At the rev-vdW-DF2 level, the reaction Zr(CH3NCH2)* → Zr* + CH3NCH2* on Si-terminated ZrSi2(021) (axes c < a < b) shows a Zr-N bond length in the transition state (breaking bond) of 3.10 Å, an absolute value of the transition-state imaginary frequency, frozen slab of 41 cm^-1, a Bader charge on the adsorbate in the transition state (net) of -0.13 e and a ΔE_ZPE‡ for the forward reaction of -0.02 eV.